* short-circuited SrVO$_{3}$(001)/wurtzite GaN(0001)/SrVO$_{3}$(001) capacitor with VO$_{2}$-terminated electrodes, 8-cation-layer film, SrVO$_{3}$ (cubic perovskite) strained to the film lattice, abrupt monodomain model: PBEsol on r²SCAN+rVV10 geometries (remark: the same calculation in r2SCAN+rVV10 missed its lab check; an electrode reconstructed; sensitive to spin; a band edge is near the Fermi level in r2SCAN+rVV10, so carriers may spill into the film; includes any change in the interface's bonding) change in the interfacial barrier E$_{C}$ − E$_{F}$ on ferroelectric switching (P away from minus toward the electrode) 1.46 eV
* a shorted capacitor of polar (Pca21) Hf0.5Zr0.5O2 (001) between Ti-ended TiN(111) electrodes, 8 cation planes thick, ordered alloy, rock-salt TiN strained to fit the film, single domain, polarization counted from cubic fluorite, with Si in place of all the outermost cations at its top interface, at the bottom electrode: r²SCAN+rVV10 (remark: this method missed its lab check; an interface reacted; includes any change in the interface's bonding) change in the interfacial barrier E$_{C}$ − E$_{F}$ on ferroelectric switching (P away from minus toward the electrode) 0.51 eV, effective screening length λ$_{eff}$ 0.052 angstrom
* shorted metal-ferroelectric-metal structure of Pca2_1 Hf$_{0.5}$Zr$_{0.5}$O$_{2}$(001) with W(110) as top and bottom electrodes, 8 cation planes thick, ordered alloy, bcc W strained to fit the film, abrupt single-domain model, polarization counted from cubic fluorite, with Ta in place of the metal of the electrode's first plane at its top interface, at the bottom electrode: PBEsol with a finer k-mesh on r²SCAN+rVV10 geometries (remark: the same calculation in r2SCAN+rVV10 missed its lab check; includes any change in the interface's bonding) change in the interfacial barrier E$_{C}$ − E$_{F}$ on ferroelectric switching (P away from minus toward the electrode) -0.48 eV
* a shorted capacitor of polar (Pca21) Hf0.5Zr0.5O2 (001) between V-ended VN(111) electrodes, 8 cation planes thick, ordered alloy, rock-salt VN strained to fit the film, abrupt single-domain model, polarization counted from cubic fluorite: PBEsol with a finer k-mesh on r²SCAN+rVV10 geometries (remark: the same calculation in r2SCAN+rVV10 missed its lab check; includes any change in the interface's bonding) change in the interfacial barrier E$_{C}$ − E$_{F}$ on ferroelectric switching (P away from minus toward the electrode) -0.47 eV
* MFM capacitor at V = 0 (film: Pca21 Hf$_{0.5}$Zr$_{0.5}$O$_{2}$ (001), both electrodes: RuO$_{2}$ (100) with O termination), 8 cation planes thick, ordered alloy, rutile RuO2 strained to fit the film, abrupt single-domain model, polarization counted from cubic fluorite, with 1/2 O added for each outermost cation at its top interface, at the top electrode: spin-polarized r²SCAN+rVV10 on geometries relaxed without spin (remark: the same calculation in r2SCAN+rVV10 missed its lab check; sensitive to spin; includes any change in the interface's bonding) change in the interfacial barrier E$_{C}$ − E$_{F}$ on ferroelectric switching (P away from minus toward the electrode) -0.04 eV
* slab of Pca2_1 Hf$_{0.5}$Zr$_{0.5}$O$_{2}$(111) in contact on both sides with the (111) surface of short-circuited iridium electrodes, 6 cation planes thick, ordered alloy, fcc Ir strained to fit the film, abrupt single-domain model, polarization counted from cubic fluorite, with 1 O added for each outermost cation at its top interface, at the bottom electrode: r²SCAN+rVV10 (remark: this method missed its lab check; includes any change in the interface's bonding) change in the interfacial barrier E$_{C}$ − E$_{F}$ on ferroelectric switching (P away from minus toward the electrode) -0.13 eV, effective screening length λ$_{eff}$ -0.018 angstrom
* shorted metal-ferroelectric-metal structure of Pca2_1 ZrO$_{2}$(001) with Mo(110) as top and bottom electrodes, 8 cation planes thick, bcc Mo strained to fit the film, abrupt single-domain model, polarization counted from cubic fluorite, with 1/2 O added for each outermost cation at its top interface, at the bottom electrode: PBEsol on r²SCAN+rVV10 geometries (remark: the same calculation in r2SCAN+rVV10 missed its lab check; includes any change in the interface's bonding) change in the interfacial barrier E$_{C}$ − E$_{F}$ on ferroelectric switching (P away from minus toward the electrode) -0.06 eV
* MFM capacitor at V = 0 (film: Pca21 ZrO$_{2}$ (001), both electrodes: TaC (111) with Ta termination), 8 cation layers thick, TaC (NaCl structure) strained to the film's in-plane lattice, single-domain state, abrupt interfaces, polarization zero at cubic fluorite: r²SCAN+rVV10 (remark: this method missed its lab check; includes any change in the interface's bonding) change in the interfacial barrier E$_{C}$ − E$_{F}$ on ferroelectric switching (P away from minus toward the electrode) -0.77 eV, effective screening length λ$_{eff}$ -0.054 angstrom
* shorted metal-ferroelectric-metal structure of Pca2_1 Hf$_{0.5}$Zr$_{0.5}$O$_{2}$(001) with Mo(110) as top and bottom electrodes, 8 cation planes thick, ordered alloy, bcc Mo strained to fit the film, abrupt single-domain model, polarization counted from cubic fluorite, with Nb in place of the metal of the electrode's first plane at its top interface, at the bottom electrode: PBEsol with a finer k-mesh on r²SCAN+rVV10 geometries (remark: the same calculation in r2SCAN+rVV10 missed its lab check; includes any change in the interface's bonding) change in the interfacial barrier E$_{C}$ − E$_{F}$ on ferroelectric switching (P away from minus toward the electrode) -0.07 eV
* MFM capacitor at V = 0 (film: Pca21 ZrO$_{2}$ (001), both electrodes: TiN (111) with Ti termination), 8 cation planes thick, rock-salt TiN strained to fit the film, abrupt single-domain model, polarization counted from cubic fluorite, with 1/2 O added and 1/2 H added for each outermost cation at its top interface, at the top electrode: spin-polarized r²SCAN+rVV10 on geometries relaxed without spin (remark: the same calculation in r2SCAN+rVV10 missed its lab check; a band edge is near the Fermi level in r2SCAN+rVV10, so carriers may spill into the film; electrons in the film probably pin an interface's barrier; includes any change in the interface's bonding) change in the interfacial barrier E$_{C}$ − E$_{F}$ on ferroelectric switching (P away from minus toward the electrode) 0.14 eV
* slab of Pca2_1 Hf$_{0.5}$Zr$_{0.5}$O$_{2}$(111) in contact on both sides with the (111) surface of short-circuited rhodium electrodes, 6 cation planes thick, ordered alloy, fcc Rh strained to fit the film, abrupt single-domain model, polarization counted from cubic fluorite, with 1 O added for each outermost cation at its top interface, at the bottom electrode: LDA on r²SCAN+rVV10 geometries (remark: the same calculation in r2SCAN+rVV10 missed its lab check; includes any change in the interface's bonding) change in the interfacial barrier E$_{C}$ − E$_{F}$ on ferroelectric switching (P away from minus toward the electrode) 0.01 eV
* short-circuited TaC(111)/wz-Zn$_{0.67}$Mg$_{0.33}$O(0001)/TaC(111) heterostructure with each electrode terminated by its Ta plane, 8-cation-layer film, minority cations ordered in zigzag chains, rocksalt TaC electrodes strained to the film lattice, monodomain: r²SCAN+rVV10 (remark: this method missed its lab check; an interface reacted; a band edge is near the Fermi level in r2SCAN+rVV10, so carriers may spill into the film; includes any change in the interface's bonding) change in the interfacial barrier E$_{C}$ − E$_{F}$ on ferroelectric switching (P away from minus toward the electrode) 0.30 eV, effective screening length λ$_{eff}$ 0.017 angstrom